Computed values

According to HSE06 on r2SCAN geometries, an O atom (bonded to 1 In, 1 Ga and 1 Zn at 1.80 to 2.10 Å) in a-InGaZnO$_{4}$ (cooling rate 270 K/ps) (defect-free, quenched sample 2) (remark: such values missed their lab check; a learned potential made the glass; the sign means little, as η is near 1) has a ¹⁷O NMR quadrupolar coupling parameter C_Q of 4.69 MHz.

At the HSE06 on r2SCAN geometries level, an O atom (bonded to 4 In; 2.49 Å from the defect) at an O vacancy (charge +2; the missing O was bonded to 4 In; nearest metals In at 2.3 Å, In at 2.4 Å, In at 2.5 Å, In at 2.6 Å and In at 3.6 Å) in a-In–Ga–Zn–O with cation ratio In:Ga:Zn = 3:1:1 (remark: such values missed their lab check; a learned potential made the glass) shows a ¹⁷O NMR quadrupolar coupling parameter C_Q of -1.59 MHz.

According to DFT (r2SCAN), an O atom (bonded to 2 In and 1 Zn; 3.30 Å from the defect) at an O vacancy holding one H (charge -1; as H on metal; the missing O was bonded to 4 In; nearest metals In at 1.9 Å, In at 2.4 Å, In at 2.7 Å, In at 2.9 Å and In at 3.5 Å) in a-In–Ga–Zn–O with cation ratio In:Ga:Zn = 2:1:1 (remark: such values missed their lab check; a learned potential made the glass; it may ionize in a larger cell; metals trap two of the electrons, and in HSE06 such forms are almost never as stable as charge +1) has a ¹⁷O NMR quadrupolar coupling parameter C_Q of -3.71 MHz and a quadrupole asymmetry parameter η of 0.71.

According to LAK on r2SCAN geometries, an O atom (bonded to 1 In and 3 Zn at 1.96 to 2.15 Å) in a-In–Ga–Zn–O with cation ratio In:Ga:Zn = 5:1:6 (defect-free, quenched sample 1) (remark: such values missed their lab check; a learned potential made the glass) has a ¹⁷O NMR quadrupolar coupling parameter C_Q of 3.11 MHz.

At the DFT (r2SCAN) level, an O atom (bonded to 1 In and 2 Ga; 3.74 Å from the defect) at interstitial H (charge -1; as H on metal; nearest metals Ga at 1.6 Å, In at 1.8 Å, Ga at 3.3 Å, In at 3.3 Å and In at 3.5 Å) in amorphous In-Ga oxide (In:Ga = 1:1) (remark: such values missed their lab check; a learned potential made the glass; usually not the lowest form at this charge; includes a lasting rearrangement of the glass) shows a ¹⁷O NMR quadrupolar coupling parameter C_Q of 5.70 MHz and a quadrupole asymmetry parameter η of 0.74.

At the HSE06 on r2SCAN geometries level, an O atom (bonded to 3 Ga; 3.04 Å from the defect) at an O vacancy holding two H (charge +2; as one H on metal and a hydroxyl; the missing O was bonded to 3 Ga; nearest metals Ga at 1.8 Å, Ga at 1.8 Å, Ga at 2.6 Å, Ga at 3.1 Å and Ga at 3.5 Å) in Ga$_{2}$O$_{3}$ in the amorphous state (remark: such values missed their lab check; a learned potential made the glass) shows a ¹⁷O NMR quadrupolar coupling parameter C_Q of 6.35 MHz.

At the HSE06 on r2SCAN geometries level, an O atom (bonded to 1 In, 1 Ga and 2 Zn; 3.00 Å from the defect) at an O vacancy (charge +2; the missing O was bonded to 1 In, 1 Ga and 1 Zn; nearest metals Zn at 2.0 Å, Ga at 2.5 Å, In at 2.5 Å, Zn at 3.2 Å and Ga at 3.6 Å) in amorphous In-Ga-Zn oxide (In:Ga:Zn = 4:2:3) (remark: such values missed their lab check; a learned potential made the glass) shows a ¹⁷O NMR quadrupolar coupling parameter C_Q of -2.32 MHz.

At the DFT (r2SCAN) level, an O atom (bonded to 3 In and 1 Zn; 2.46 Å from the defect) at an O vacancy (charge 0; the missing O was bonded to 3 In; nearest metals In at 1.4 Å, In at 2.1 Å, In at 2.2 Å, In at 3.2 Å and In at 3.6 Å) in amorphous In-Ga-Zn oxide (In:Ga:Zn = 10:1:1) (remark: such values missed their lab check; a learned potential made the glass) shows a ¹⁷O NMR quadrupolar coupling parameter C_Q of 1.70 MHz and a quadrupole asymmetry parameter η of 0.40.